Simulation summary

Calculations on Ba4As2S (space group I-42d) with r²SCAN+rVV10 yield an elastic tensor component C11 of 76.4 GPa, an elastic tensor component C12 of 16.6 GPa, an elastic tensor component C13 of 15.4 GPa, an elastic tensor component C33 of 66.3 GPa, an elastic tensor component C44 of 16.4 GPa and an elastic tensor component C66 of 17.3 GPa.
Calculations on monoclinic Mg-Pd-Zn compound MgPdZn6 (space group C2/m) with DFT (r2SCAN) (remark: elastically unstable) yield an elastic tensor component C11 of 172 GPa, an elastic tensor component C12 of 62.6 GPa, an elastic tensor component C13 of 49.6 GPa, an elastic tensor component C22 of 198 GPa, an elastic tensor component C23 of 41.6 GPa and an elastic tensor component C33 of 108 GPa.
With DFT (r2SCAN), we obtain for monoclinic CrCo3As4 (chromium cobalt arsenide) (space group Pm) an elastic tensor component C11 of 224 GPa, an elastic tensor component C12 of 90.4 GPa, an elastic tensor component C13 of 88.4 GPa, an elastic tensor component C22 of 199 GPa, an elastic tensor component C23 of 55.3 GPa and an elastic tensor component C33 of 168 GPa.
With DFT (r2SCAN), we obtain for trigonal LaMgAuP2 (lanthanum magnesium gold phosphide) (space group P3m1) an elastic tensor component C11 of 155 GPa, an elastic tensor component C12 of 47.9 GPa, an elastic tensor component C13 of 43.5 GPa, an elastic tensor component C33 of 126 GPa, an elastic tensor component C44 of 30.4 GPa and an elastic tensor component C14 of 4.4 GPa.
Calculations on monoclinic BiN2F3 (space group P2_1/m) with r²SCAN+rVV10 yield an elastic tensor component C11 of 72.5 GPa, an elastic tensor component C12 of -6.7 GPa, an elastic tensor component C13 of 4.0 GPa, an elastic tensor component C22 of 46.2 GPa, an elastic tensor component C23 of 3.2 GPa and an elastic tensor component C33 of 11.9 GPa.
With DFT (r2SCAN), we obtain for tetragonal Sr-Rh-Pd-Ga compound Sr2Rh3PdGa4 (space group P-4m2) an elastic tensor component C11 of 146 GPa, an elastic tensor component C12 of 68.9 GPa, an elastic tensor component C13 of 90.2 GPa, an elastic tensor component C33 of 141 GPa, an elastic tensor component C44 of 35.8 GPa and an elastic tensor component C66 of 32.9 GPa.
With r²SCAN+U, we obtain for triclinic AgNi(SO4)2 (space group P-1) an elastic tensor component C44 of 33.6 GPa, an elastic tensor component C55 of 34.1 GPa, an elastic tensor component C66 of 38.6 GPa, an elastic tensor component C14 of 18.1 GPa, an elastic tensor component C15 of 15.5 GPa and an elastic tensor component C16 of 9.4 GPa.
With DFT (r2SCAN), we obtain for Na15Sn4 (space group I-43d) an elastic tensor component C11 of 24.4 GPa, an elastic tensor component C12 of 12.1 GPa and an elastic tensor component C44 of 11.3 GPa.